DFT results

AgGdSi [No. 189] by HSE → magnetization M 2.3 μB/atom
(11-20)-oriented ScCsGeBr6 surface [No. 149], 3.5 Å thick film by GGA-PBEsol → VBM depth below vacuum 6.2 eV